First-principles data

We ran PET-OMat-S (machine-learned potential) on Ga1 Sr3 (P4/mmm) and found that its Hill shear modulus is 10.04 GPa, its E_VRH is 25.04 GPa, its C11 is 33.17 GPa, its C12 is 11.19 GPa, its C13 is 10.35 GPa and its C33 is 21.69 GPa. When Ge1 Mn1 V1 W1 (F-43m) is calculated with MACE-MPA-0 (machine-learned potential) (remark: not the ground state), the Hill shear modulus is 29.98 GPa, the E_VRH is 84.32 GPa, the C11 is 170.2 GPa, the C12 is 140.4 GPa, the C44 is 47.62 GPa and the Poisson's ratio from the Hill-averaged bulk and shear moduli is 0.406.